Computed values

We ran DFT (PBEsol) on a substitutional manganese impurity at the magnesium site in MgSc₃S (Pm3̄m, cubic) (1 of 8 replaced) (remark: doubtful) and found that its DOS within ~0.4 eV of EF is 0.880 states/eV per atom.
When a neutral Ni vacancy in FeCoPdNi (P4mm) (32-atom cell) is calculated with vdW-DF2, the DOS within ~0.4 eV of EF is 1.099 states/eV per atom, the near-EF spin polarization is -62.38 %, the net spin magnetization integrated over the cell is 41.91 μB and the highest spin moment of any atom is 2.679 μB.